DFT results

R8 Si [#148]
functional: DFT-PBEsol
energy relative to the lonsdaleite structure: 106.2 meV/atom

Ge [#96]
functional: MACE-MPA-0 (machine-learned potential)
energy relative to the lonsdaleite structure: 154.9 meV/atom